Simulation summary

Task: estimate the r2SCAN meta-GGA result for the (112) surface of HfCu2 in I4/mmm.
Answer: surface energy σ 2.01 J/m²

Task: estimate the r²SCAN+rVV10 result for RhSb7Te16F48 in P1.
Answer: shear modulus 9 GPa and Young modulus 23 GPa

Task: estimate the r2SCAN meta-GGA result for the (103) surface of Ag2HgGeSe4 in I-42m.
Answer: surface energy σ 0.30 J/m²

Q: What does r2SCAN meta-GGA give for CaAsI in P21/m?
A: The formation energy per atom is -1.35 eV/atom.

Q: What does HSE06 hybrid DFT give for Sc2Si2O7 in P21/c?
A: The calculated minimum direct band gap is 6.72 eV.

Q: What does r2SCAN meta-GGA give for Pb4ZnTiNb2O12 in Pma2 (no spin)?
A: The theoretical density is 8.07 g/cc and the cohesive energy (E_coh) is 5.41 eV/atom.

Q: What does r2SCAN meta-GGA give for Sc12Co5Al in Immm?
A: The V/N is 19.2 Å^3/atom.

Q: What does a hydrogen-like model (on r²SCAN+rVV10's band mass) give for Lu_Cd in Cd3Te2Se in Cc (remark: a hydrogen-like estimate)?
A: The EC − ED (HSE06) is 0.01 eV and the depth of the deepest CTL from the closest band edge (HSE06 hybrid functional) is 0.01 eV.

Task: estimate the r2SCAN meta-GGA result for K2HgGeTe4 in I-42m.
Answer: shear modulus 10 GPa and Young modulus 25 GPa

Q: What does G0W0 with the Wannier-Mott model (from r²SCAN) give for ilmenite CdSnO3 in R-3 (remark: estimated for the indirect exciton, with the direct one at 3.03 eV, and with the binding by the Wannier-Mott model)?
A: The calculated G0W0+BSE optical gap is 2.92 eV.
In experiments on it, the band gap is 3.07 eV (ilmenite).

Task: estimate the a search for hops corrected in HSE06 (with a learned potential, which alone relaxed some or all structures) result for MgZn3O4 in Cm.
Answer: copper interstitial migration energy along the most favorable pathway (HSE06) 0.435 eV

Q: What does r²SCANh give for ordered Zr0.125Ti0.875O2 in P1?
A: The calculated minimum direct band gap is 3.73 eV, the calculated Eg (with SOC) is 3.73 eV, the theoretical density is 4.31 g/cc and the decomposition energy (negative if stable) is 22 meV/atom.

Q: What does r2SCAN meta-GGA give for Ni5Ge3 in C2/c?
A: The theoretical density is 8.77 g/cc, the decomposition energy (negative if stable) is -3 meV/atom, the cohesive energy (E_coh) is 4.63 eV/atom and the Fermi-level density of states is 0.56 per eV per atom.

Task: estimate the r2SCAN meta-GGA result for Ca2PbSi3O9 in P-1.
Answer: self-trapped hole level depth 2.27 eV and self-trapping energy EST of a hole 0.839 eV

Q: What does r²SCAN+U give for Sr8Mn3N8 in C2/m?
A: The B0 is 63 GPa.

Task: estimate the r2SCAN meta-GGA result for CoPd2 in Immm.
Answer: degree of elongation of the equilibrium particle shape 1.01, degree of flatness of the equilibrium particle shape 1.07, area-weighted mean surface energy from the Wulff construction 1.62 J/m², nanoparticle formation energy (size 5 nm) 0.190 eV/atom and Wadell sphericity of the Wulff polyhedron 0.92

Q: What does G0W0 with spin-orbit coupling give for CsI4 in P21/c?
A: The calculated bandgap energy is 3.02 eV.

Task: estimate the r²SCAN+rVV10 result for MoI2 in Cmce.
Answer: total magnetic moment per atom 0.00 μB/atom

Q: What does r2SCAN meta-GGA give for TiFeP in Pnma?
A: The formation energy per atom is -0.98 eV/atom.

Q: What does r²SCAN+rVV10 give for CdSbAs in P3m1?
A: The B0 is 54 GPa.

Q: What does r2SCAN meta-GGA give for Mg3P2 in Ia-3 (no spin)?
A: The calculated bandgap energy is 1.97 eV.
Measurements on Mg3P2 (Ia-3) find a band gap of 1.6 eV (approximate value).

Q: What does HSE06 hybrid DFT give for Ba8ScRh7F40 in P-1?
A: The calculated bandgap energy is 2.69 eV.

Task: estimate the G0W0@r²SCAN (with r²SCAN's spin-orbit coupling added) result for Ga2Te3 in Cc.
Answer: calculated minimum direct band gap (G0W0+SOC) 1.57 eV and calculated Eg,dir − Eg (G0W0+SOC) 0.14 eV

Task: estimate the an optimally tuned hybrid (PBE-based, with a spin-orbit correction) result for CsAgHfSe3 in P21/m.
Answer: calculated Eg^dir − Eg (optimally tuned hybrid) 0.07 eV

Task: estimate the r²SCAN+rVV10 result for SrSb2O4 in C2/m.
Answer: theoretical density 5.21 g/cc, decomposition energy (negative if stable) 2 meV/atom and cohesive energy (E_coh) 4.73 eV/atom

Q: What does r2SCAN meta-GGA give for Ba2GaN in Pnma?
A: The calculated bandgap energy is 0.00 eV.

Task: estimate the r2SCAN meta-GGA result for the (110) surface of antiperovskite Ca3SnO (remark: on (110), N next to Ca, H to Ca and O).
Answer: activation barrier Ea for NH3(ads) dissociation calculated with the r2SCAN functional 0.44 eV and r2SCAN TS energy for NH3 dissociation relative to the gas-phase molecule and clean surface -0.358 eV

Task: estimate the r²SCAN+rVV10 result for Zn3AuGaS5 in P1.
Answer: formation energy per atom -0.75 eV/atom

Task: estimate the r2SCAN meta-GGA result for the (10-17) surface of NaTbO2 in R-3m.
Answer: surface energy σ 0.89 J/m²

Q: What does r2SCAN meta-GGA give for CaGaH5 in P21?
A: The B0 is 13 GPa.

Task: estimate the r²SCAN+U result for huanzalaite (MgWO4).
Answer: electronic contribution to the dielectric constant 4.06, lowest Γ-point optical vibrational wavenumber 101 cm-1 and highest optical phonon frequency for q → 0 including the nonanalytic term 924 cm-1

Q: What does HSE06 hybrid DFT give for Bi4GeS7 in P-3m1?
A: The calculated bandgap energy is 1.11 eV.